Computed values

PBEsol predicts that LaIr3 in R-3m (+3% uniaxial strain along [1-100], other dimensions held) (remark: doubtful: the cells may differ in a second way, such as a distortion that only some of them made, so their differences needn't come from the stated change) has a N(E) within ~0.4 eV of EF of 0.907 states/eV per atom, an energy difference ΔE with respect to the unstrained lattice of 13.49 meV atom⁻¹ and an axial stress under uniaxial loading (tensile positive) of 8.258 GPa. LDA gives GaAl2B3N6 in P3m1 (P = 4 GPa) a N(E) within ~0.4 eV of EF of 0.039 states/eV per atom. LAK gives CoNi7Al8 in Pmmm (under biaxial strain of +1% in the (001) plane) a N(E) within ~0.4 eV of EF of 0.409 states/eV per atom, a spin polarization near the Fermi level of -9.59 % and a highest spin magnetic moment among all atomic sites of 1.240 μB. r2SCAN gives NbIrSi in Pnma a N(E) within ~0.4 eV of EF of 0.330 states/eV per atom.